LDA predicts that a bilayer of MoSSe (S-Mo-Se from the bottom) on MoSSe (Se-Mo-S from the bottom) in AbA AcA stacking (stacking order: bottom → top, anions: uppercase) (remark: not checked against measurements) has an energy relative to AbA BaB stacking of 69.81 meV per unit cell and an interlayer spacing between the facing atomic planes of 3.581 Å.
r2SCAN+rVV10 gives a bilayer of MoSSe (S-Mo-Se from the bottom) on WSe2 with its upper layer shifted 7/12 of the cell's long diagonal from AbA AcA stacking (sites lettered from the bottom, anions in capitals, strained to a common lattice, AbA BaB is at 1/3) (remark: not checked against measurements) an energy relative to AbA BaB stacking of 21.33 meV per unit cell, an interlayer spacing between the facing atomic planes of 3.275 Å and an electrostatic potential step (vacuum above minus below) of 614.0 mV.